Calculated properties

[PBEsol] Hf2ZrTiN4 (P3m1): mean atomic volume = 11.0 A^3/atom
[vdW-DF-cx] Cr2Ga (I4/mmm): D(E) averaged from about 0.4 eV below to about 0.4 eV above EF = 0.773 states/eV per atom
[PET-OMAD-S (machine-learned potential)] Mg4Si3GeP2As6 (P1): Voigt–Reuss–Hill shear modulus = 25.14 GPa, E_Hill = 66.38 GPa, Γ-point frequency of the computational cell's topmost phonon branch = 452.3 1/cm, ΔE_mix vs. C2 Mg2Si2PAs3 and C2 Mg2Ge2PAs3 = 0.547 meV atom⁻¹, VRH Poisson's ratio = 0.320, longitudinal wave velocity of the polycrystalline aggregate = 5.240 km/s
[PBEsol+DMFT] Pb2TiNbO6 (P4/mmm): largest long-lived d-shell local moment in the paramagnetic state = 0.179 Bohr magnetons, instantaneous d-shell moment (maximum over sites) = 1.463 Bohr magnetons
[r²SCAN+D3(BJ)] MgZnGa (P-6m2), Li substituting for Zn, 1 in 12: D(E) averaged from about 0.4 eV below to about 0.4 eV above EF = 0.264 states/eV per atom
[PBEsol+DMFT] Nb2RhAl3 (P63/mmc): largest long-lived d-shell local moment in the paramagnetic state = 0.147 Bohr magnetons, instantaneous d-shell moment (maximum over sites) = 1.750 Bohr magnetons, mass enhancement factor = 1.101
[HSE06] scheelite gadolinium vanadate, (001)-oriented surface, 5.6 Å film: electron affinity χ = 3.51 eV
[LDA] Zr6GaBi2 (P-62m), (10-10)-oriented surface, 19.9 Å film: D(E) averaged from about 0.2 eV below to about 0.2 eV above EF = 0.763 states/eV per atom
[HSE06] LaPd6Bi (P4/mmm), neutral Pd interstitial, 32-atom cell, from the pure elements (remark: doubtful: it includes the strain energy of another functional's geometry): E_f = 1.08 eV
[EAM (force field)] NiAg7Al8 (Pm-3m): Γ-point frequency of the computational cell's topmost phonon branch = 245.1 1/cm
[AM05] Mg5Zr2Ta2 (Immm) (remark: doubtful: it includes the strain energy of another functional's geometry): ΔE_mix vs. I4/mmm Mg5Zr4 and I4/mmm Mg5Ta4 = 24.65 meV atom⁻¹
[r²SCAN+SOC] Ca3Mg2Ag (C2/m), neutral v_Mg center (next to 2 Ag, 8 Ca and 4 Mg), 36-atom cell: D(E) averaged from about 0.4 eV below to about 0.4 eV above EF = 0.761 states/eV per atom